## LaSbTe [P4/nmm]
PBEsol + spin-orbit coupling results
energy below which phonons contribute half of the electrical resistivity at 77 K: 10 meV

## intermetallic YSn₂ [Cmcm]
r2SCAN meta-GGA results
energy below which phonons contribute half of the electrical resistivity at 77 K: 11 meV

## Zr₅CSb₃ [P6₃/mcm]
r2SCAN meta-GGA results
energy below which phonons contribute half of the electrical resistivity at 77 K: 13 meV

## yttrium rhodium carbide YRh₃C [Pm-3m]
r2SCAN meta-GGA results
energy below which phonons contribute half of the electrical resistivity at 77 K: 15 meV

## half-Heusler MgAuSn
r2SCAN meta-GGA results
energy below which phonons contribute half of the electrical resistivity at 77 K: 11 meV

## L12 YPt3 [Pm-3m]
PBEsol + spin-orbit coupling results
energy below which phonons contribute half of the electrical resistivity at 77 K: 12 meV

## intermetallic LiPdIn₂ [Fm-3m]
r2SCAN meta-GGA results
energy below which phonons contribute half of the electrical resistivity at 77 K: 7.5 meV

## intermetallic MgAg₂In [Fm-3m]
r2SCAN meta-GGA results
energy below which phonons contribute half of the electrical resistivity at 77 K: 6.5 meV

## testibiopalladite (PdSbTe)
r2SCAN meta-GGA results
energy below which phonons contribute half of the electrical resistivity at 77 K: 10 meV

## scandium osmium germanide ScOsGe [P-62m]
PBEsol + spin-orbit coupling results
energy below which phonons contribute half of the electrical resistivity at 77 K: 14 meV

## intermetallic NdNi₂In [Pmma]
r2SCAN meta-GGA results
energy below which phonons contribute half of the electrical resistivity at 77 K: 11 meV

## ErNiIn [P-62m]
r2SCAN meta-GGA results
energy below which phonons contribute half of the electrical resistivity at 77 K: 10 meV

## intermetallic ScNi₄Sn [F-43m]
r2SCAN meta-GGA results
energy below which phonons contribute half of the electrical resistivity at 77 K: 10 meV

## ZrPtGa [P-62c]
r2SCAN meta-GGA results
energy below which phonons contribute half of the electrical resistivity at 77 K: 10 meV

## intermetallic CaCu₅ [P6/mmm]
r2SCAN meta-GGA results
energy below which phonons contribute half of the electrical resistivity at 77 K: 14 meV

## Sc₂GeAs [Cmcm]
r2SCAN meta-GGA results
energy below which phonons contribute half of the electrical resistivity at 77 K: 16 meV